Calculated properties

uncovered (0001) face of cobalt, O atom (bonded to C, and to Co of the surface; one of 2 alike) of intact adsorbed CoCp(CO)2, θ = 1.19 nm⁻²
functional: r2SCAN+rVV10
bonded O–C distance: 1.23 angstrom
d(O–Co_surf): 2.14 angstrom
height h above the top non-H atom of the adsorbate-free slab: 2.1 angstrom